| Formula | Space group | Functional | Average volume per atom [Å³/atom] |
|---|---|---|---|
| BiCdBaNa | P4/nmm | HSE06 | 34 |
| Pt<sub>3</sub>Pd<sub>4</sub> | Imm2 | PET-OMat-S (machine-learned potential) | 15 |